{"compound": "an NbOI2-type monolayer of NbOCl2", "system": "at -2% strain along the halogen-bridged axis with the other axis held, uniform polarization reversal at fixed lattice, s is the path length over all atoms", "method": "r²SCAN+rVV10", "remark": "not checked against measurements", "energy relative to the start at s = 0.04 Å [meV per 8-atom cell]": 2.8, "energy relative to the start at s = 0.1 Å [meV per 8-atom cell]": 13.9, "energy relative to the start at s = 0.15 Å [meV per 8-atom cell]": 22.4, "energy relative to the start at s = 0.22 Å [meV per 8-atom cell]": 13.7, "energy relative to the start at s = 0.27 Å [meV per 8-atom cell]": 11.1}